First-principles data

Crystal & System & Functional & Remark & Minimum principal value of the onsite force-constant tensor Φ_ii of the arsenic atom [eV/Å²] & on-site force constant of As along the intermediate principal axis [eV/Å²] & on-site force constant of As along the stiffest direction [eV/Å²] \\
\hline
wurtzite BeO & As_{O}, neutral, 1 unpaired electron & PBEsol & its small supercell probably lowers the symmetry; from a small supercell, whose images affect the defect strongly; rough, as an atom is too loosely held to be harmonic & 14.9 & 24.6 & 25.8 \\